amorphous In-Zn-O with In:Zn = 2:1, Zn atom (bonded to 4 O; 3.20 Å from the defect) at interstitial H (charge +1; as a hydroxyl; nearest metals Zn at 2.5 Å, In at 2.6 Å, In at 2.7 Å, In at 3.1 Å and Zn at 3.1 Å) by HSE06 on r2SCAN geometries (remark: such values missed their lab check; a learned potential made the glass; includes a lasting rearrangement of the glass) => ⁶⁷Zn quadrupole coupling constant (C_Q) -23.5 MHz
amorphous In-Zn-O with In:Zn = 1:3, Zn atom (bonded to 4 O; 3.19 Å from the defect) at interstitial H (charge -1; as H on metal; nearest metals Zn at 1.6 Å, Zn at 1.7 Å, Zn at 2.8 Å, Zn at 3.1 Å and Zn at 3.2 Å) by r²SCAN (remark: such values missed their lab check; a learned potential made the glass; usually not the lowest form at this charge; includes a lasting rearrangement of the glass) => ⁶⁷Zn quadrupole coupling constant (C_Q) 11.6 MHz, EFG asymmetry parameter η 0.48